PET-OMat-S (machine-learned potential) run on 15R-ZnS, uniaxial strain ε = +0.75% along [0001] finished: energy relative to the unstrained cell = 0.424 meV/atom, uniaxial stress, positive in tension = 0.895 GPa
MACE-MPA-0 (machine-learned potential) run on orthorhombic Sr-Cd-Bi compound Sr9Cd4Bi9 (No. 55), under biaxial strain of +2% in the (010) plane, other dimensions fixed finished: energy relative to the unstrained cell = 5.704 meV/atom, mean in-plane stress, positive in tension = 1.213 GPa
PET-MAD-S 1.6+D3(BJ) (machine-learned potential) run on Lu2CCl2 (R-3m), +2% uniaxial strain along [1-100] finished: energy relative to the unstrained cell = 3.731 meV/atom, uniaxial stress, positive in tension = 2.955 GPa
PET-OMAD-S (machine-learned potential) run on monoclinic NaHSe (No. 11), applied [001]–[010] shear of +2.25% finished: energy relative to the unstrained cell = 0.086 meV/atom, shear stress = 0.054 GPa
PET-OMat-S (machine-learned potential) run on trigonal V3NbAl2N2 (vanadium niobium aluminum nitride) (No. 156), (11-20) plane strained biaxially by +1.5% finished: energy relative to the unstrained cell = 5.427 meV/atom, mean in-plane stress, positive in tension = 4.611 GPa
GGA-PBEsol run on cubic double perovskite NbYBa2O6, uniaxial strain ε = +0.5% along [111] finished: energy relative to the unstrained cell = 0.184 meV/atom, uniaxial stress, positive in tension = 0.852 GPa
PET-OMat-S (machine-learned potential) run on tetragonal Ta-Ru-Co compound Ta2Ru5Co (No. 123), (100) plane strained biaxially by +3% finished: energy relative to the unstrained cell = 22.29 meV/atom, mean in-plane stress, positive in tension = 7.883 GPa
PET-OMat-S (machine-learned potential) run on orthorhombic Mg3CdF8 (magnesium cadmium fluoride) (No. 65), (100) plane strained biaxially by -1.5% finished: energy relative to the unstrained cell = 3.602 meV/atom, mean in-plane stress, positive in tension = -3.188 GPa
GGA-PBEsol run on Ga4B3As7 (R3m), +2% biaxial strain in the (0001) plane, other dimensions held finished: energy relative to the unstrained cell = 9.166 meV/atom, mean in-plane stress, positive in tension = 3.782 GPa
PET-OMAD-S (machine-learned potential) run on hexagonal MoGe2 (molybdenum germanide) (No. 180), (0001) plane strained biaxially by +1.5% finished: energy relative to the unstrained cell = 5.940 meV/atom, mean in-plane stress, positive in tension = 4.162 GPa
PET-OMat-S (machine-learned potential) run on Fe3Co4Ni5 (Pmm2), +1.5% biaxial strain in the (001) plane finished: energy relative to the unstrained cell = 2.925 meV/atom, mean in-plane stress, positive in tension = 2.757 GPa
PET-OMAD-S (machine-learned potential) run on tetragonal ZnRhSi2 (zinc rhodium silicide) (No. 129), under uniaxial strain of +4.5% in the [010] direction, other dimensions fixed finished: energy relative to the unstrained cell = 12.54 meV/atom, uniaxial stress, positive in tension = 6.225 GPa
PET-OMat-S (machine-learned potential) run on cubic Ru-Co compound Ru7Co (No. 225), (001) plane strained biaxially by +1.6% finished: energy relative to the unstrained cell = 8.619 meV/atom, mean in-plane stress, positive in tension = 6.333 GPa
GGA-PBEsol run on monoclinic La5P4Sb (No. 12), (001) plane strained biaxially by +1% finished: energy relative to the unstrained cell = 2.282 meV/atom, mean in-plane stress, positive in tension = 1.351 GPa
r2SCAN+D3(BJ) run on hexagonal InAl3S4 (indium aluminum sulfide) (No. 186), (0001) plane strained biaxially by +3% (remark: doubtful: two programs disagree under rev-vdW-DF2) finished: energy relative to the unstrained cell = 16.20 meV/atom
GGA-PBEsol run on hexagonal Mn5Si3 (manganese silicide) (No. 193), (0001) plane strained biaxially by -0.5% finished: energy relative to the unstrained cell = 1.046 meV/atom, mean in-plane stress, positive in tension = -2.626 GPa
PET-OMat-S (machine-learned potential) run on TaAs (I41md), -1% uniaxial strain along [100] finished: energy relative to the unstrained cell = 0.932 meV/atom, uniaxial stress, positive in tension = -1.737 GPa
r²SCAN run on tetragonal Sc-Fe-Al compound Sc4FeAl3 (No. 123), (001) plane strained biaxially by +1.6% (remark: doubtful) finished: energy relative to the unstrained cell = 3.205 meV/atom
Stillinger-Weber (force field) run on 2H-ZnSe, under uniaxial strain of +3% in the [11-20] direction, other dimensions fixed finished: energy relative to the unstrained cell = 6.794 meV/atom, uniaxial stress, positive in tension = 3.269 GPa
r2SCAN+D3(BJ) run on rhombohedral Te3As4 (No. 166), (0001) plane strained biaxially by +1.2% finished: energy relative to the unstrained cell = 2.278 meV/atom, mean in-plane stress, positive in tension = 1.196 GPa
r2SCAN+rVV10 run on trigonal Fe5Si (iron silicide) (No. 164), (0001) plane strained biaxially by +0.5% (remark: doubtful) finished: energy relative to the unstrained cell = 0.641 meV/atom, mean in-plane stress, positive in tension = 1.895 GPa
SevenNet-0 (machine-learned potential) run on rhombohedral CdZn3SnO6 (cadmium zinc tin oxide) (No. 160), applied [1-100]–[0001] shear of +4.5% finished: energy relative to the unstrained cell = 2.589 meV/atom, shear stress = 1.401 GPa
CHGNet 0.3.0 (machine-learned potential) run on HfGe2 (Cmcm), +2% uniaxial strain along [001], other dimensions held finished: energy relative to the unstrained cell = 2.752 meV/atom, uniaxial stress, positive in tension = 2.546 GPa
r²SCAN run on tetragonal K5PdAgO2 (potassium palladium silver oxide) (No. 123), uniaxial strain ε = +1% along [001] finished: energy relative to the unstrained cell = 0.462 meV/atom, uniaxial stress, positive in tension = 0.601 GPa